When MgBeSi2P4 (I-4) is calculated with r2SCAN, the square root of the c-axis mean-square displacement (MSD) of Mg at 298 K is 0.100 Å, the √⟨u_⊥c²⟩ of Mg at 298 K is 0.094 Å, the square root of the c-axis mean-square displacement (MSD) of Be at 298 K is 0.095 Å, the √⟨u_⊥c²⟩ of Be at 298 K is 0.095 Å, the square root of the c-axis mean-square displacement (MSD) of Si at 298 K is 0.075 Å and the √⟨u_⊥c²⟩ of Si at 298 K is 0.078 Å.
When cuspidine (Ca₄Si₂O₇F₂) is calculated with r2SCAN, the u_rms(Ca) along a at 298 K is 0.081 Å, the square root of the b-axis mean-square displacement of Ca at 298 K is 0.081 Å, the square root of the c-axis mean-square displacement (MSD) of Ca at 298 K is 0.088 Å, the u_rms(Si) along a at 298 K is 0.066 Å, the square root of the b-axis mean-square displacement of Si at 298 K is 0.070 Å and the square root of the c-axis mean-square displacement (MSD) of Si at 298 K is 0.070 Å.
We ran r2SCAN on YCrOTe2 (C2/m) and found that its u_rms(O) along a at 298 K is 0.080 Å, its square root of the b-axis mean-square displacement of O at 298 K is 0.085 Å, its square root of the c-axis mean-square displacement (MSD) of O at 298 K is 0.096 Å, its u_rms(Te) along a at 298 K is 0.087 Å, its square root of the b-axis mean-square displacement of Te at 298 K is 0.089 Å and its square root of the c-axis mean-square displacement (MSD) of Te at 298 K is 0.096 Å.
We ran r2SCAN+rVV10 on TlNbOBr₄ (C2, no. 5) and found that its u_rms(O) along a at 298 K is 0.147 Å, its square root of the b-axis mean-square displacement of O at 298 K is 0.083 Å, its square root of the c-axis mean-square displacement (MSD) of O at 298 K is 0.141 Å, its u_rms(Br) along a at 298 K is 0.136 Å, its square root of the b-axis mean-square displacement of Br at 298 K is 0.145 Å and its square root of the c-axis mean-square displacement (MSD) of Br at 298 K is 0.134 Å.
When 6H-perovskite Ba₃FeRu₂O₉ is calculated with r2SCAN+U, the square root of the c-axis mean-square displacement (MSD) of Ba at 298 K is 0.085 Å, the √⟨u_⊥c²⟩ of Ba at 298 K is 0.077 Å, the square root of the c-axis mean-square displacement (MSD) of Fe at 298 K is 0.067 Å, the √⟨u_⊥c²⟩ of Fe at 298 K is 0.068 Å, the square root of the c-axis mean-square displacement (MSD) of Ru at 298 K is 0.057 Å and the √⟨u_⊥c²⟩ of Ru at 298 K is 0.057 Å.
When ScGa(BO₃)₂ (R-3, no. 148) is calculated with r2SCAN, the square root of the c-axis mean-square displacement (MSD) of O at 298 K is 0.079 Å and the √⟨u_⊥c²⟩ of O at 298 K is 0.065 Å.
When Sr₃Te₂Se (P-3m1, no. 164) is calculated with r2SCAN+rVV10, the square root of the c-axis mean-square displacement (MSD) of Sr at 298 K is 0.104 Å, the √⟨u_⊥c²⟩ of Sr at 298 K is 0.103 Å, the square root of the c-axis mean-square displacement (MSD) of Te at 298 K is 0.100 Å, the √⟨u_⊥c²⟩ of Te at 298 K is 0.101 Å, the square root of the c-axis mean-square displacement (MSD) of Se at 298 K is 0.103 Å and the √⟨u_⊥c²⟩ of Se at 298 K is 0.100 Å.
We ran r2SCAN+U on CaFeTeO₆ (P-31c, no. 163) (remark: Force constants that were fitted to randomly displaced supercells do give a clearly imaginary mode, which these waves may have missed) and found that its square root of the c-axis mean-square displacement (MSD) of O at 298 K is 0.092 Å and its √⟨u_⊥c²⟩ of O at 298 K is 0.085 Å.
When CaPO₃ (P2₁/c, no. 14) is calculated with r2SCAN, the u_rms(O) along a at 298 K is 0.100 Å, the square root of the b-axis mean-square displacement of O at 298 K is 0.126 Å and the square root of the c-axis mean-square displacement (MSD) of O at 298 K is 0.113 Å.
We ran r2SCAN on K₂Zn₃O₄ (C2/c, no. 15) and found that its u_rms(O) along a at 298 K is 0.104 Å, its square root of the b-axis mean-square displacement of O at 298 K is 0.101 Å and its square root of the c-axis mean-square displacement (MSD) of O at 298 K is 0.093 Å.
When Al₄SiO₈ (C2/m, no. 12) is calculated with r2SCAN, the u_rms(Al) along a at 298 K is 0.058 Å, the square root of the b-axis mean-square displacement of Al at 298 K is 0.052 Å, the square root of the c-axis mean-square displacement (MSD) of Al at 298 K is 0.057 Å, the u_rms(Si) along a at 298 K is 0.062 Å, the square root of the b-axis mean-square displacement of Si at 298 K is 0.053 Å and the square root of the c-axis mean-square displacement (MSD) of Si at 298 K is 0.056 Å.
We ran r2SCAN on Ba₃(PSe₄)(PO₄) (P-1, no. 2) and found that its u_rms(O) along a at 298 K is 0.118 Å, its square root of the b-axis mean-square displacement of O at 298 K is 0.134 Å, its square root of the c-axis mean-square displacement (MSD) of O at 298 K is 0.130 Å, its u_rms(Se) along a at 298 K is 0.151 Å, its square root of the b-axis mean-square displacement of Se at 298 K is 0.162 Å and its square root of the c-axis mean-square displacement (MSD) of Se at 298 K is 0.140 Å.
We ran r2SCAN on stillwellite-type PrGeBO₅ (P3₁, no. 144) and found that its square root of the c-axis mean-square displacement (MSD) of O at 298 K is 0.078 Å and its √⟨u_⊥c²⟩ of O at 298 K is 0.093 Å.
When Ca₂YAgSe₄ (P2/m, no. 10) is calculated with r2SCAN+rVV10, the u_rms(Ag) along a at 298 K is 0.223 Å, the square root of the b-axis mean-square displacement of Ag at 298 K is 0.200 Å, the square root of the c-axis mean-square displacement (MSD) of Ag at 298 K is 0.222 Å, the u_rms(Ca) along a at 298 K is 0.106 Å, the square root of the b-axis mean-square displacement of Ca at 298 K is 0.098 Å and the square root of the c-axis mean-square displacement (MSD) of Ca at 298 K is 0.102 Å.
We ran r2SCAN on LaCu₂Si₂ (I4/mmm, no. 139) and found that its square root of the c-axis mean-square displacement (MSD) of La at 298 K is 0.076 Å, its √⟨u_⊥c²⟩ of La at 298 K is 0.063 Å, its square root of the c-axis mean-square displacement (MSD) of Cu at 298 K is 0.079 Å, its √⟨u_⊥c²⟩ of Cu at 298 K is 0.096 Å, its square root of the c-axis mean-square displacement (MSD) of Si at 298 K is 0.075 Å and its √⟨u_⊥c²⟩ of Si at 298 K is 0.077 Å.
When KTlO2 (R-3m) is calculated with r2SCAN, the square root of the c-axis mean-square displacement (MSD) of K at 298 K is 0.101 Å, the √⟨u_⊥c²⟩ of K at 298 K is 0.112 Å, the square root of the c-axis mean-square displacement (MSD) of Tl at 298 K is 0.090 Å, the √⟨u_⊥c²⟩ of Tl at 298 K is 0.073 Å, the square root of the c-axis mean-square displacement (MSD) of O at 298 K is 0.093 Å and the √⟨u_⊥c²⟩ of O at 298 K is 0.094 Å.
We ran r2SCAN+rVV10 on Rb2S (Pnma) and found that its u_rms(Rb) along a at 298 K is 0.180 Å, its square root of the b-axis mean-square displacement of Rb at 298 K is 0.175 Å, its square root of the c-axis mean-square displacement (MSD) of Rb at 298 K is 0.167 Å, its u_rms(S) along a at 298 K is 0.168 Å, its square root of the b-axis mean-square displacement of S at 298 K is 0.158 Å and its square root of the c-axis mean-square displacement (MSD) of S at 298 K is 0.155 Å.
We ran r2SCAN on LuBi₂O₄Cl (P4/mmm, no. 123) and found that its square root of the c-axis mean-square displacement (MSD) of Lu at 298 K is 0.087 Å, its √⟨u_⊥c²⟩ of Lu at 298 K is 0.071 Å, its square root of the c-axis mean-square displacement (MSD) of Bi at 298 K is 0.076 Å, its √⟨u_⊥c²⟩ of Bi at 298 K is 0.073 Å, its square root of the c-axis mean-square displacement (MSD) of O at 298 K is 0.094 Å and its √⟨u_⊥c²⟩ of O at 298 K is 0.079 Å.
We ran r2SCAN on CaCTeO5 (Pbca) and found that its u_rms(Ca) along a at 298 K is 0.098 Å, its square root of the b-axis mean-square displacement of Ca at 298 K is 0.087 Å, its square root of the c-axis mean-square displacement (MSD) of Ca at 298 K is 0.086 Å, its u_rms(C) along a at 298 K is 0.095 Å, its square root of the b-axis mean-square displacement of C at 298 K is 0.088 Å and its square root of the c-axis mean-square displacement (MSD) of C at 298 K is 0.080 Å.
We ran r2SCAN on Ca₂La₃Sb₃O₁₄ (R-3m, no. 166) and found that its square root of the c-axis mean-square displacement (MSD) of O at 298 K is 0.082 Å and its √⟨u_⊥c²⟩ of O at 298 K is 0.078 Å.
We ran r2SCAN+rVV10 on indium oxychloride (Pmmn, no. 59) and found that its u_rms(In) along a at 298 K is 0.075 Å, its square root of the b-axis mean-square displacement of In at 298 K is 0.073 Å, its square root of the c-axis mean-square displacement (MSD) of In at 298 K is 0.110 Å, its u_rms(O) along a at 298 K is 0.084 Å, its square root of the b-axis mean-square displacement of O at 298 K is 0.073 Å and its square root of the c-axis mean-square displacement (MSD) of O at 298 K is 0.117 Å.
When La₂MgPdO₆ (P2₁/c, no. 14) is calculated with r2SCAN, the u_rms(Pd) along a at 298 K is 0.053 Å, the square root of the b-axis mean-square displacement of Pd at 298 K is 0.052 Å, the square root of the c-axis mean-square displacement (MSD) of Pd at 298 K is 0.053 Å, the u_rms(O) along a at 298 K is 0.082 Å, the square root of the b-axis mean-square displacement of O at 298 K is 0.086 Å and the square root of the c-axis mean-square displacement (MSD) of O at 298 K is 0.083 Å.
We ran r2SCAN on HoSeF (Pnma) and found that its u_rms(Ho) along a at 298 K is 0.099 Å, its square root of the b-axis mean-square displacement of Ho at 298 K is 0.078 Å, its square root of the c-axis mean-square displacement (MSD) of Ho at 298 K is 0.102 Å, its u_rms(Se) along a at 298 K is 0.090 Å, its square root of the b-axis mean-square displacement of Se at 298 K is 0.100 Å and its square root of the c-axis mean-square displacement (MSD) of Se at 298 K is 0.106 Å.
We ran r2SCAN on Cu₃NbSe₂S₂ (Cmm2, no. 35) and found that its u_rms(Se) along a at 298 K is 0.091 Å, its square root of the b-axis mean-square displacement of Se at 298 K is 0.107 Å, its square root of the c-axis mean-square displacement (MSD) of Se at 298 K is 0.100 Å, its u_rms(S) along a at 298 K is 0.103 Å, its square root of the b-axis mean-square displacement of S at 298 K is 0.094 Å and its square root of the c-axis mean-square displacement (MSD) of S at 298 K is 0.099 Å.
When CaTaAsO₆ (P-31c, no. 163) is calculated with r2SCAN, the square root of the c-axis mean-square displacement (MSD) of Ca at 298 K is 0.076 Å, the √⟨u_⊥c²⟩ of Ca at 298 K is 0.094 Å, the square root of the c-axis mean-square displacement (MSD) of Ta at 298 K is 0.103 Å, the √⟨u_⊥c²⟩ of Ta at 298 K is 0.062 Å, the square root of the c-axis mean-square displacement (MSD) of As at 298 K is 0.075 Å and the √⟨u_⊥c²⟩ of As at 298 K is 0.063 Å.
We ran r2SCAN+rVV10 on BaTbAgTe₃ (Cmcm, no. 63) and found that its u_rms(Tb) along a at 298 K is 0.100 Å, its square root of the b-axis mean-square displacement of Tb at 298 K is 0.110 Å, its square root of the c-axis mean-square displacement (MSD) of Tb at 298 K is 0.104 Å, its u_rms(Te) along a at 298 K is 0.103 Å, its square root of the b-axis mean-square displacement of Te at 298 K is 0.108 Å and its square root of the c-axis mean-square displacement (MSD) of Te at 298 K is 0.107 Å.
We ran r2SCAN+U+rVV10 on CsTiBr3 (C2/m) and found that its u_rms(Br) along a at 298 K is 0.148 Å, its square root of the b-axis mean-square displacement of Br at 298 K is 0.147 Å and its square root of the c-axis mean-square displacement (MSD) of Br at 298 K is 0.161 Å.
When ilmenite-type TlSbO₃ is calculated with r2SCAN+rVV10, the square root of the c-axis mean-square displacement (MSD) of Tl at 298 K is 0.132 Å, the √⟨u_⊥c²⟩ of Tl at 298 K is 0.128 Å, the square root of the c-axis mean-square displacement (MSD) of Sb at 298 K is 0.131 Å, the √⟨u_⊥c²⟩ of Sb at 298 K is 0.068 Å, the square root of the c-axis mean-square displacement (MSD) of O at 298 K is 0.141 Å and the √⟨u_⊥c²⟩ of O at 298 K is 0.094 Å.
We ran r2SCAN on calcium sulfosilicate (Pnma, no. 62) and found that its u_rms(Ca) along a at 298 K is 0.088 Å, its square root of the b-axis mean-square displacement of Ca at 298 K is 0.085 Å, its square root of the c-axis mean-square displacement (MSD) of Ca at 298 K is 0.090 Å, its u_rms(Si) along a at 298 K is 0.071 Å, its square root of the b-axis mean-square displacement of Si at 298 K is 0.074 Å and its square root of the c-axis mean-square displacement (MSD) of Si at 298 K is 0.069 Å.
We ran r2SCAN+rVV10 on Sr2SiTe2Se2 (P21/m) and found that its u_rms(Te) along a at 298 K is 0.119 Å, its square root of the b-axis mean-square displacement of Te at 298 K is 0.179 Å, its square root of the c-axis mean-square displacement (MSD) of Te at 298 K is 0.108 Å, its u_rms(Se) along a at 298 K is 0.120 Å, its square root of the b-axis mean-square displacement of Se at 298 K is 0.101 Å and its square root of the c-axis mean-square displacement (MSD) of Se at 298 K is 0.121 Å.
We ran r2SCAN+rVV10 on ScOBr (Pmmn) and found that its u_rms(Sc) along a at 298 K is 0.072 Å, its square root of the b-axis mean-square displacement of Sc at 298 K is 0.071 Å, its square root of the c-axis mean-square displacement (MSD) of Sc at 298 K is 0.102 Å, its u_rms(O) along a at 298 K is 0.076 Å, its square root of the b-axis mean-square displacement of O at 298 K is 0.070 Å and its square root of the c-axis mean-square displacement (MSD) of O at 298 K is 0.110 Å.
When Zr₃TiS₈ (R-3m, no. 166) is calculated with r2SCAN+rVV10, the square root of the c-axis mean-square displacement (MSD) of Zr at 298 K is 0.163 Å, the √⟨u_⊥c²⟩ of Zr at 298 K is 0.085 Å, the square root of the c-axis mean-square displacement (MSD) of Ti at 298 K is 0.143 Å, the √⟨u_⊥c²⟩ of Ti at 298 K is 0.097 Å, the square root of the c-axis mean-square displacement (MSD) of S at 298 K is 0.113 Å and the √⟨u_⊥c²⟩ of S at 298 K is 0.096 Å.